DFT results

MgPd2Cd2 (I4/mmm) / DFT (r2SCAN) / magnetic moment 0.0 μB/atom
Cs<sub>2</sub>SnP<sub>2</sub> (Ibam) / r2SCAN+rVV10 / magnetic moment 0.0 μB/atom
Na2TiF6 (P321) / DFT (r2SCAN) / magnetic moment 0.0 μB/atom
Sc<sub>5</sub>Zr<sub>3</sub>In<sub>4</sub>N<sub>4</sub> (P3m1) / DFT (r2SCAN) / magnetic moment 0.0 μB/atom
TaReO6 (R3) / DFT (PBEsol) / magnetic moment 0.0 μB/atom
B2 MgAu / DFT (r2SCAN) / magnetic moment 0.0 μB/atom
ScZn<sub>12</sub> (I4/mmm) / r2SCAN+rVV10 / magnetic moment 0.0 μB/atom
TaO(AsO<sub>4</sub>) (Pnma) / DFT (r2SCAN) / magnetic moment 0.0 μB/atom
Ca<sub>2</sub>NiIrN<sub>2</sub> (I4/mmm) / r2SCAN+rVV10 / magnetic moment 0.0 μB/atom
SrPdZn<sub>2</sub> (Cmcm) / DFT (r2SCAN) / magnetic moment 0.0 μB/atom
KBa<sub>4</sub>Nb<sub>3</sub>S<sub>12</sub> (P1) / DFT (r2SCAN) / magnetic moment 0.0 μB/atom
KNa<sub>2</sub>MgP (P4/nmm) / DFT (r2SCAN) / magnetic moment 0.0 μB/atom
Cs<sub>2</sub>SiI<sub>4</sub> (Fmm2) / r2SCAN+rVV10 / magnetic moment 0.0 μB/atom
Hg<sub>2</sub>SCN (Cm) / r2SCAN+D4 / magnetic moment 0.0 μB/atom
Ni2BeZn2 (I4/mmm) / DFT (r2SCAN) / magnetic moment 0.0 μB/atom
Li<sub>3</sub>SbS<sub>3</sub> (lithium thioantimonite) (R3m) / DFT (r2SCAN) / magnetic moment 0.0 μB/atom